According to rev-vdW-DF2//r2SCAN+rVV10, the etch step (*O)3Si(OH) + H2O(g) + H2O(g) → (*O)2Si(OH)2 + *OH + H2O(g) (H2O breaking the Si-O back bond, with a second H2O as the proton's relay) on amorphous SiO₂ surface with 1.4 free OH/nm² (at the Si atom initially coordinated to four O atoms at 1.62, 1.64, 1.64 and 1.66 Å, breaking the 1.66 Å bond, 1.45 nm² supercell) (remark: r2SCAN+rVV10 missed its lab check on barriers; a higher saddle may lie on the way; one patch of a glass that a learned potential made; one site of one small amorphous model; the barrier may be largely the molecule's release from another site; the surface is metastable, as it has a lower form) has an activation barrier (from the adsorbed state) of 1.49 eV, a transition-state energy (relative to the separated reactants) of -0.30 eV and a reverse barrier (from the adsorbed products) of 1.81 eV.
According to r2SCAN+rVV10, the reaction Si-H* + GeBr4 → Si-GeBr3* + HBr (ligand exchange on a hydrogen-ended surface) on H:Si(100)-2×1 with both atoms of every dimer singly terminated (lateral cell size 1.18 nm²) (remark: not checked against measurements) has an activation barrier (from the adsorbed state) of 1.58 eV, a transition-state energy (relative to the separated reactants) of 1.19 eV, a reverse barrier (from the adsorbed products) of 1.56 eV and an overall barrier (largest rise from any state to a later one, desorption included) of 1.58 eV.
According to RPBE//r2SCAN+rVV10, the reaction N-SiH(NMe2)2* + NH2 → N-SiH(NMe2)(NMeCH2)* + NH3 (hydrogen abstraction by a radical; following N-H* + SiH(NMe2)3 → N-SiH(NMe2)2* + HNMe2; the grafted Si is bonded to one NH of the surface) on β-Si₃N₄(0001) surface with 6.0 NH₂/nm² and 6.0 NH/nm² (lateral cell size 1.50 nm²) (remark: not checked against measurements; a lower path may exist) has an activation barrier (from the adsorbed state) of -0.01 eV, a transition-state energy (relative to the separated reactants) of -0.08 eV, a reverse barrier (from the adsorbed products) of 0.73 eV and an overall barrier (largest rise from any state to a later one, desorption included) of 0.01 eV.
At the RPBE//r2SCAN+rVV10 level, the etch step (*Ge)(*GeCl)(*Si)SiCl → the surface without it + SiCl2(g) (SiCl2 leaving, with its neighbour's Cl; once the site has reacted with 1 Cl2) on bare Si0.5Ge0.5(100), with buckled dimers (p(2×2)) (1.22 nm² cell) (remark: r2SCAN+rVV10 missed its lab check on barriers; for the first to leave a perfect terrace; one random arrangement of the alloy; the products lie above the transition state; the saddle covers only part of the step) shows an activation barrier of 1.68 eV and an overall barrier (largest rise from any state to a later one, desorption included) of 2.99 eV.
At the rev-vdW-DF2//r2SCAN+rVV10 level, the reaction O-H* + O-SiH(NMe2)2* → (O)2SiH(NMe2)* + HNMe2 (later ligand exchange; following O-H* + SiH(NMe2)3 → O-SiH(NMe2)2* + HNMe2; the grafted Si is bonded to one O of the surface) on monoclinic HfO₂(1̄11) hydroxylated to 2.3 terminal OH/nm² and 2.3 bridging OH/nm² (lateral cell size 1.31 nm²) (remark: r2SCAN+rVV10 missed its lab check on barriers; a higher saddle may lie on the way; other bonds change too) shows an activation barrier of 0.93 eV.
At the rev-vdW-DF2//r2SCAN+rVV10 level, the etch step (*Ge)3GeF + HCl(g) → (*Ge)2GeClF + *GeH (HCl breaking the Ge-Ge back bond) on F-terminated Ge(111) with one F per top-layer Ge atom (A = 1.25 nm² per surface cell) (remark: r2SCAN+rVV10 missed its lab check on barriers) shows an activation barrier (from the adsorbed state) of 1.44 eV, a transition-state energy (relative to the separated reactants) of 1.32 eV, a reverse barrier of 0.98 eV and an overall barrier (largest rise from any state to a later one) of 1.44 eV.
According to RPBE//r2SCAN+rVV10, the reaction WF6 → WF5* + F* (dissociative adsorption) on adsorbate-free RuO₂(110) (lateral cell area of 1.18 nm²) (remark: r2SCAN+rVV10 missed its lab check on barriers; its electronic state is in doubt; r2SCAN+rVV10's magnetism here may be an artefact) has an activation barrier (from the adsorbed state) of -0.07 eV, a transition-state energy (relative to the separated reactants) of 0.13 eV, a reverse barrier of 0.67 eV and an overall barrier (largest rise from any state to a later one) of 0.21 eV.
According to r2SCAN on r2SCAN+rVV10 geometries, the reaction Al-N + NH3 → Al-NH2 + H-N of one molecule with one Al-N bond in amorphous Al3O3N (at one 2.04 Å bond picked for a low transition state, with the attacked Al bonded to 1 O and 3 N, and the leaving N to 4 Al at angles of 107°, 110° and 112° to the bond) (remark: barely checked against measurements; a learned potential made the glass; other bonds change too; probably about 0.2 eV too low, to judge by coupled cluster on molecules; the search is unsure in glasses with a metal; includes the molecule's move from another atom, where it may react more easily; next to no barrier is left with zero-point energy) has an activation barrier (from the molecule's lowest state beside the bond) of 0.03 eV.
At the RPBE//r2SCAN+rVV10 level, the etch step COF2(g) → COF (on 1 P) + F (on 1 Ga) (COF2 breaking its C-F bond) on clean (110) surface of GaP (A = 1.25 nm² per surface cell) (remark: not checked against measurements; the path starts from an adduct; the saddle covers only a later part of the step) shows an activation barrier (from the adsorbed state) of 0.09 eV, a transition-state energy (relative to the separated reactants) of 0.18 eV and an overall barrier (largest rise from any state to a later one) of 0.18 eV.
According to r2SCAN+rVV10, the ligand transfer F* + Si(CH3)3(NMe2) → NMe2* + SiF(CH3)3, which hands NMe2 to a top Ga atom (originally bonded to 3 F and 2 O) on fluorinated β-Ga2O3(010), with 11.6 F per nm² (1.37 nm² cell) (remark: this method missed its lab check on barriers; the surface is metastable, as it has a lower form) has an activation barrier (from the adsorbed state) of 1.03 eV, a transition-state energy (relative to the separated reactants) of -0.82 eV and a reverse barrier (from the adsorbed products) of 0.47 eV.
At the r2SCAN+rVV10 level, the etch step *Al + *OH + HCl(g) + H2O(g) → *Al-Cl + H2O(g) + H2O(g) (HCl turning OH into H2O, with H2O as the proton's relay) on alpha-Al₂O₃(11̄02) bearing 4.1 terminal OH/nm² and 4.1 bridging OH/nm² (1.22 nm² slab model) (remark: not checked against measurements; no saddle was found; the barrier from the intact adsorbed state is unknown; the path is probably at a poor site) shows an activation barrier (from the start of the path) of 0.00 eV.